Simulation summary

hydrolysis of the B-O bond in BF$_2$-OSi(OH)$_3$ (a borosilicate glass cluster model) by water in aqueous solution, associative pathway in pure water, 3 extra explicit H2O / PBE0-D3(BJ)/SMD//B3LYP-D4 (remark: this method missed its lab check; no saddle was found, so a constrained structure stands in for it; in ωB97M-V/SMD it lies below a neighboring minimum, so is no barrier from that side) / first transition-state free energy referenced to the reactants at infinite separation (boron–oxygen bond formation, 25 °C): 5.0 kJ mol⁻¹
polar orthorhombic (Pca21) Hf0.5Zr0.5O2 with Y on 3.12% of the cation sites and Ta on 3.12% of the cation sites, stress-free, one quasi-random Hf15Zr15YTaO64 cell, uniform polarization reversal through the tetragonal structure / r2SCAN+rVV10 / transition-state cell volume normalised by the number of cation sites: 33.65 Å³ / calculated E$_g$ (at the transition state): 4.37 eV
elemental silicon, tantalum in an interstitial position, net magnetization 1 μB (q = 0), 0 μB (q = -1) / r²SCAN / configuration-coordinate difference ΔQ between the q = 0 and q = -1 equilibrium geometries: 0.93 amu^½ Å / maximum ionic displacement between the 0 and -1 charge states: 0.06 Å
a 4-atom Co cluster on monolayer h-BN, lowest form found, unreacted with the surface / r2SCAN+rVV10 (remark: this method missed its lab check; the reference is hcp Co, though this method puts fcc lower) / ΔE per atom relative to bulk metal: 2.77 eV
reaction TaBr5(g) + 7/3 [AlI3]2(g) + 7 H2(g) → Al3Ta(s) + 5/3 AlBr3(g) + 14 HI(g) / rev-vdW-DF2 (remark: this method missed its lab check, putting depositions too far uphill) / reaction energy (electronic): 12.69 eV / ΔG$_{rxn}$ (200 °C, each gas at 1 bar): 8.36 eV / ΔG$_{rxn}$ (300 °C, each gas at 1 bar): 7.57 eV / ΔG$_{rxn}$ (400 °C, each gas at 1 bar): 6.79 eV
gas-phase ion-pair formation e⁻ + AsCl2(NEt2) → AsCl2⁻ + NEt2⁺ (rearranged) + e⁻ / ωB97M-V//ωB97X-D3(BJ) (remark: not checked against measurements; a ground state's spin is unsure) / E$_{th}$ (thermochemical, 0 K): 5.85 eV
*BH$_3$ → *BH$_2$ + *H over Mo(110) / rev-vdW-DF2 / boron-hydrogen distance in the activated complex (bond being broken): 1.78 Å / ν$_{imag}$ of the transition state (magnitude, slab frozen): 627 cm^-1 / Bader charge on the adsorbate in the transition state (net): -0.86 e / zero-point energy correction to the forward activation energy: -0.10 eV
amorphous Si$_3$N$_4$ surface with 4.3 NH$_2$ nm⁻² and 4.3 NH nm⁻², MoCl5 adsorbed on a full inhibitor layer of CF3C2H4SH (bound by CF3C2H4SH + NH2* → C3H4SF3* + NH3; 3.4 per nm²), less one molecule per cell,, surface cell area 1.16 nm² / transition-state theory on r2SCAN+rVV10 (remark: not checked against measurements; one patch of a glass that a learned potential made; the reference layer relaxed to a lower form; the slab has a lower form; with estimated vibrations) / Arrhenius parameter E$_a$ of molecular desorption at 400 °C: 1.01 eV / log10 of the pre-exponential for desorption of the adsorbed molecule without reaction, in s⁻¹, at 400 °C: 18.3 / log10 of the molecular desorption rate constant in s⁻¹ at 250 °C: 8.5 / log10 of the molecular desorption rate constant in s⁻¹ at 400 °C: 10.7 / log10 of the molecular desorption rate constant in s⁻¹ at 550 °C: 12.1
Ga-Zn-O in the amorphous phase (Ga:Zn at. ratio 1:2), Zn atom (bonded to 4 O at 1.93 to 2.12 Å), pristine structure from quench run 1 / r2SCAN with semicore states (remark: such values missed their lab check; a learned potential made the glass) / C_Q (e²qQ/h) of ⁶⁷Zn: 20.1 MHz
one Li atom on a free-standing 1H-WSe$_2$ monolayer with a top-bottom Se vacancy pair at the closest possible separation / HSE06+rVV10 on r2SCAN+rVV10 geometries (remark: not checked against measurements; the path crosses beside the opening) / barrier to cross the sheet from its landing position: 3.52 eV
Ag-doped Σ13 (510)[001] symmetric tilt GB in fcc Cu, solute coverage of 1.02 nm⁻² / RPBE (remark: the same calculation in r2SCAN missed its lab check) / solute segregation energy from its most stable site in bulk Cu to the most favourable segregation site (negative for exothermic segregation): -0.75 eV
clean (110) facet of W, reaction HfCp(OMe)3 → C8H13HfO3* + H* (by C-H scission; HfCp(OMe)3 = (cyclopentadienyl)trimethoxohafnium) at a full inhibitor layer of (dimethylamino)trimethylsilane (bound by SiMe3(NMe2) → SiC5H14N* + ½ H2; 2.0 per nm²), surface cell area 1.48 nm² / r2SCAN+rVV10 (remark: the inhibitors move aside, over an unknown barrier) / atoms-in-molecules (AIM) charge of the reacting C atom at the transition state: 0.35 e / atoms-in-molecules (AIM) charge of the reacting H atom at the transition state: -0.10 e
ruthenium monoaluminide (space group Pm$\bar{3}$m), freestanding (110) thin film (t = 1.05 nm), 5 ML, T = 300 K, I ∥ [1$\bar{1}$0] / RPBE on rescaled r2SCAN geometries (remark: not checked against measurements; functionals differ widely on its moments) / ballistic conductance per unit width: 12.5 G₀/nm / ballistic conductance per unit area: 0.907 ×10¹⁵ S/m² / area-normalized ballistic conductance relative to bulk: 0.683 / conductivity relative to bulk at the same constant relaxation time: 0.524
amorphous HfO$_2$ film on amorphous InGaZn$_4$O$_7$, Zn atom (bonded to 4 O at 1.93 to 2.13 Å; 6.9 Å into the amorphous InGaZn4O7 from the interface) in a stack / PBEsol ΔSCF on HSE06 geometries (remark: atoms' shifts narrowly missed their lab check; one small model of the interface) / core-level shift (CLS) of Zn 2p from its mean binding energy at interior sites of the amorphous InGaZn$_4$O$_7$: -0.16 eV / initial-state Zn 2p CLS (vs. a-InGaZn$_4$O$_7$ interior average): -0.16 eV / final-state screening component of the Zn 2p XPS shift from the mean line in the bulk-like region of the amorphous InGaZn$_4$O$_7$: 0.00 eV
Cs (single atom) / free-standing pristine 1L 1H-WSe$_2$ / HSE06+rVV10 on r2SCAN+rVV10 geometries (remark: the same calculation in r2SCAN+rVV10 missed its lab check) / adsorption energy at the most stable site, relative to the isolated atom (positive = bound): 1.41 eV / ΔE$_{TS}$ for atom permeation, referenced to the gas-phase atom: 9.64 eV
Hf(NEtMe)4 adsorbed on hydroxylated hexagonal La2O3(0001), with 10.0 OH per nm², not dissociated, surface concentration 0.83E14 cm-2 / RPBE-D3//r2SCAN+rVV10 (remark: not checked against measurements; one of several forms of this termination; the surface is metastable, as it has a lower form; a bond of the surface opens) / E$_{ads}$ (negative for stable adsorption): -1.78 eV
gas-phase dissociative electron attachment e⁻ + TiCl2(NEt2) → TiCl(NEt2)⁻ (rearranged) + Cl / PBE0-D3(BJ)//ωB97X-D3(BJ) (remark: not checked against measurements) / E$_{th}$ (thermochemical, 0 K): 4.26 eV
(0001)-oriented WZ AlN between two shorted SrNbO$_3$(001) electrodes terminated by SrO planes, 8 cation planes thick, cubic perovskite SrNbO3 strained to fit the film, abrupt single-domain model, planes counted from the interface that the polarization points away from / r2SCAN+rVV10 (remark: not checked against measurements; the electrode is strained by up to 5.7%; an electrode reconstructed) / layer-resolved out-of-plane cation–anion polar shift (cation layer 1): 0.59 Å / layer-resolved out-of-plane cation–anion polar shift (cation layer 2): 0.53 Å / layer-resolved out-of-plane cation–anion polar shift (cation layer 3): 0.53 Å / layer-resolved out-of-plane cation–anion polar shift (cation layer 4): 0.53 Å / layer-resolved out-of-plane cation–anion polar shift (cation layer 5): 0.53 Å / layer-resolved out-of-plane cation–anion polar shift (cation layer 6): 0.53 Å
one Fe atom on a free-standing 1H-MoS$_2$ monolayer with an S tetravacancy, two adjacent sites vacant in both the top and bottom faces, as adsorbed, periodic sheet model with 77 atoms / HSE06+rVV10 on r2SCAN+rVV10 geometries / E$_{HOMO}$ vs. vacuum level on the side with the atom: -5.86 eV / LUMO energy relative to the vacuum level on the atom's side: -4.85 eV
the aqueous cleavage of the Si-H bond of SiH-H on an edge of a ten-atom cage cut from silicon and capped with H, as on a (100) face (a cluster model of silicon) by HF2⁻, 3 further explicit waters, etchant at 1 mol/L, associative path / ωB97M-V/C-PCM//B3LYP-D4 (remark: this method missed its lab check) / complexation free energy at 25 °C (reactant complex minus separated reactants): 37.1 kJ mol⁻¹ / ΔG of the adduct intermediate with respect to the separate reactants at 25 °C: 57.0 kJ mol⁻¹ / G(TS2) − G(separated reactants) for the Si–H bond-breaking and H-transfer step at 25 °C: 97.0 kJ mol⁻¹ / G(product complex) − G(separated reactants) at 25 °C: -44.5 kJ mol⁻¹
Rh$_2$LaGe$_2$ (space group I4/mmm), r2SCAN-relaxed structure / r2SCAN + spin-orbit coupling + Boltzmann transport with a constant mean free path (remark: the same calculation in r2SCAN missed its lab check; so anisotropic that a polycrystal's value can lie far from the mean) / Hall carrier concentration n$_H$ at 295 K (from the magnitude of the mean R$_H$): 11.2 ×10²² cm⁻³ / Hall mobility at 295 K normalized to a 1 nm mean free path: 0.334 cm² V⁻¹ s⁻¹
amorphous InGaZnO$_4$ with 6.9 OH/nm², reaction O-H* + SiH3(NiPr2) → O-SiH3* + HNiPr2 (first ligand exchange), 1.16 nm² supercell / r2SCAN+rVV10 (remark: this method missed its lab check on barriers; a higher saddle may lie on the way; one patch of a glass that a learned potential made; the by-product is still bonded) / reverse activation barrier measured from the adsorbed final state: 0.87 eV
sinoite (disilicon dinitride oxide), oxygen divacancy, most stable geometry for each charge state / HSE06 (remark: not checked against measurements) / minimum principal component of the elastic dipole tensor, charge state +2, Fermi level at the valence band maximum (positive for expansion): -22.5 eV / intermediate principal value of the force dipole tensor (elastic dipole, positive for dilation of the crystal) in the +2 charge state, E$_F$ at the valence band top: -1.8 eV / largest elastic dipole eigenvalue at charge +2, Fermi energy at the valence-band maximum (positive if the lattice expands): 2.3 eV
*CH$_3$CH$_2$CH$_3$ → *CH$_3$CH$_2$CH$_2$ + *H over Ru(10$\bar{1}$5) / rev-vdW-DF2 (remark: this method missed its lab check) / forward activation barrier from the adsorbed reactant: 0.47 eV / energy of the activated complex relative to the reactant in the gas phase: -0.20 eV